r²SCAN with HSE06 band edges predicts that the O self-interstitial in rhombohedral Y3IrO6 [R-3] (at the defect's most favorable μ limit) (remark: further charges may be stable) has a formation energy (charge 0, Fermi level at VBM) of 1.21 eV, a formation energy (charge -1, Fermi level at VBM) of 2.31 eV and a formation energy (charge -2, Fermi level at VBM) of 3.60 eV.
DFT-r2SCAN gives the (110) facet of cubic LaPd3S4 [Pm-3n] (top layer LaS2, then Pd) a work function φ of 3.8 eV.